Calculated properties

InGaZnO₄ (amorphous), Ga atom (bonded to 4 O; to 5 O without the defect; 2.41 Å from the defect) at interstitial H (charge -1; as a hydroxyl; nearest metals Zn at 2.4 Å, Ga at 2.4 Å, Zn at 2.5 Å, In at 2.7 Å and In at 2.8 Å); r2SCAN (remark: such values missed their lab check; a learned potential made the glass; metals trap two of the electrons, and in HSE06 such forms are almost never as stable as charge +1); quadrupole coupling C_Q of ⁷¹Ga: -13.2 MHz; field-gradient asymmetry η: 0.61